Computed values

compound & symmetry & system & functional & remark & calculated electronic band gap [eV] \\
\hline
HfPtGe & P-62m & - & r2SCAN-L & - & 0.00 \\
Pt2NiSi4(11-20) surface & R-3m & 9.4 Å thick & hybrid DFT (HSE06) & - & 0.00 \\
ZrAuIn(11-20) surface & P63/mmc & 4.8 Å thick & hybrid DFT (HSE06) & - & 0.00 \\
Mn2Ag2AsS6 & C2/m & - & HSE12 & not the ground state & 0.00 \\